First-principles data

According to r²SCAN-L, Sn3SeS5 (R3) (-0.75% uniaxial strain along [11-20]) has a computed smallest direct gap of 1.568 eV.
According to B1WC, Cd2SiO4 (cadmium orthosilicate) (I-42d) has a computed smallest direct gap of 2.983 eV.
According to hybrid DFT (HSE06), Sn3SiO8 (C2/m) has a computed smallest direct gap of 3.248 eV.
According to evGW0@PBEsol, GaScO3 (R3c) has a computed smallest direct gap of 5.915 eV.
According to hybrid DFT (HSE06), wurtzite CdS (P63mc) (+4.5% biaxial strain in the (0001) plane) has a computed smallest direct gap of 2.008 eV. Experiment gives unstrained CdS (hexagonal, P63mc) a band gap of 2.42 eV.
According to SOGGA11-X, In3GaAlN5 (R3m) has a computed smallest direct gap of 3.144 eV.
At the DFT (PBEsol) level, Zn4SSeTe2 (Cm) shows a computed smallest direct gap of 0.397 eV.
According to DFT (PBEsol), Ba2HfSe4 (I4/mmm) (+1.5% biaxial strain in the (001) plane, other dimensions held) has a computed smallest direct gap of 0.575 eV.
According to WC, ScGaAl2N4 (P3m1) (at 1.5 GPa) has a computed smallest direct gap of 3.092 eV.
According to hybrid DFT (HSE06), Mg2Hg5S7 (R3m) (+1.5% shear strain between [0001] and [1-100]) has a computed smallest direct gap of 0.993 eV, an energy relative to the unstrained cell of 0.287 meV/atom and a shear stress of 0.245 GPa.
At the hybrid DFT (HSE06) level, Ga4PSb3 (R3m) (on the lattice of Ga4PAs3) (remark: doubtful) shows a computed smallest direct gap of 0.203 eV.
According to PBE0, Ba2GeO4 (barium orthogermanate) (Ama2) has a computed smallest direct gap of 5.986 eV.